First-principles data

According to hybrid DFT (HSE06), Na$_2$PdC$_4$N$_4$ [I-4] has a V/N of 19 Å3/atom.
According to r2SCAN+rVV10, BeLiF$_3$ [P-42$_1$c] (without spin polarization) has a V/N of 13 Å3/atom.
According to DFT (r2SCAN), Be$_3$Si$_2$B$_2$O$_{10}$ [Pbcn] has a ΔH$_f$ of -2.8 eV atom⁻¹.
At the r2SCAN+rVV10, averaged at 300 K level, Hg2UO4 [P2/m] shows a mean hole effective mass m$_h$* of 2.13 mₑ.
According to DFT (r2SCAN), Y$_5$S$_4$ [R-3m] has a V/N of 23 Å3/atom.
At the DFT (r2SCAN) level, Ti$_2$InNaO$_6$ [Pmn2$_1$] shows a ρ of 5.11 g/cm3, an energy above the convex hull of competing phases of 40 meV/atom and a crystal binding energy relative to isolated atoms of 5.73 eV atom⁻¹.
At the DFT (r2SCAN) level, AlPdSi [F-43m] shows a V/N of 16 Å3/atom.
According to hybrid DFT (HSE06), CoNiO$_2$ [R-3m] has a V/N of 9 Å3/atom.
According to DFT (r2SCAN), LiNa$_2$SbSe$_3$ [P2$_1$3] has a ΔH$_f$ of -1.0 eV atom⁻¹.
According to DFT (r2SCAN), MgSeO4 [Cmcm] has a ρ of 3.83 g/cm3, an energy above the convex hull of competing phases of -70 meV/atom and a crystal binding energy relative to isolated atoms of 4.17 eV atom⁻¹.
At the PBEsol with the coupling to phonons level, CuZr$_2$Sb$_3$ [P-4m2] shows a Sommerfeld constant γ of 11.86 mJ/(mol K²).
At the DFT (r2SCAN) level, SnGaZnNi$_3$ [P-6m2] shows a ΔH$_f$ of -0.3 eV atom⁻¹.
According to DFT (r2SCAN), WNbK$_3$O$_7$ [Cm] has a computed minimum direct band gap of 2.70 eV.
According to DFT (r2SCAN), GaInS$_2$ [P-1] has a hole effective mass in the heaviest direction of 8.69 mₑ, a hole density-of-states effective mass of 1.80 mₑ, a splitting between the top two valence bands at the VBM of 1.06 eV, a minimum splitting between the top two valence bands near the VBM of 0.80 eV and an average in-plane m$_h$* of 0.31 mₑ.
According to r2SCAN+rVV10, GaCa$_2$Si$_3$ [P3m1] has a ΔH$_f$ of -0.5 eV atom⁻¹.
At the DFT (r2SCAN) level, SnBa$_3$S$_4$ [R3m] (remark: without LO-TO splitting) shows a maximum zone-center phonon frequency (no LO-TO splitting) of 234 cm-1.
According to isotropic Eliashberg theory in r2SCAN, Sc$_4$TbS$_5$ [C2/m] has a superconducting transition temperature from isotropic Eliashberg theory of 7.1 K.
According to r2SCAN+rVV10, Cs$_2$TeSe$_2$ [Cmc2$_1$] has a static ε$_r$ of 9.
According to r2SCAN+U, MnF$_4$ [I4$_1$/a] has a ρ of 3.61 g/cm3 and an energy above the convex hull of competing phases of -104 meV/atom.
According to hybrid DFT (HSE06), Ca$_3$SiH$_2$ [Cmcm] has a computed bandgap energy of 0.8 eV.
At the hybrid DFT (HSE06) level, rhombohedral perovskite TiHgO$_3$ [R-3c] shows a computed bandgap energy of 2.8 eV.
According to PBEsol, from the optical spectrum, In$_4$Mg$_3$Ca [P4/mmm] (wavelength: 633, thickness: 10) has a ħω_p (Drude) of 6.83 eV.
At the r2SCAN+rVV10 level, AuVO3 [C2/m] shows a V/N of 14 Å3/atom.
At the Boltzmann equation in r2SCAN, with Ag's mass set to 63.5 level, AgYO$_2$ [R-3m] (temperature: 300, grain: 20, mass of: Ag, mass: 63.5) shows a coherence fraction κ$_C$/(κ$_P$ + κ$_C$) at 300 K from r2SCAN BTE calculations with one element's mass modified of 1 %, a four-phonon contribution to the total scattering rate of heat-carrying phonons at 300 K with one element's mass modified (BTE, r2SCAN) of 25 %, a mean free path above which phonons carry half of the heat at 300 K (Boltzmann transport equation, r²SCAN, altered mass for one element) of 87.6 nm and an orientationally averaged lattice thermal conductivity κ$_{lat}$ with boundary scattering in 20 nm grains and the mass of one element changed (r²SCAN-BTE, T = 300 K) of 4.88 W m-1 K-1.
At the r2SCAN, for the best-conducting or the mean polarisation level, Co$_4$NbYB$_4$ [P4/mmm] shows an energy ħω_pl of the lowest plasma resonance (highest-conductivity or mean polarisation) of 19.99 eV.
According to DFT (r2SCAN), InScRb$_2$O$_4$ [Pmma] has a V/N of 15 Å3/atom.
At the the Bethe-Salpeter equation (on r2SCAN's bands) level, AgTlCs$_2$F$_6$ [Fm-3m] shows a BSE binding energy of the lowest singlet exciton of 0.551 eV.
At the DFT (r2SCAN) level, In$_4$HgPd$_5$ [R-3m] shows a V/N of 17 Å3/atom.
According to DFT (r2SCAN), Li3InAl4Te8 [P-4] has a ΔH$_f$ of -0.7 eV atom⁻¹.
At the DFT (r2SCAN) level, Sc2ZrN3 [P-3m1] shows a net magnetization of 0.0 μB/atom.
At the DFT-PBE level, FeVP [F-43m] shows a ΔH$_f$ of -0.7 eV atom⁻¹.
According to DFT (r2SCAN), Ti$_2$CaSrO$_6$ [Pmc2$_1$] has a V/N of 12 Å3/atom.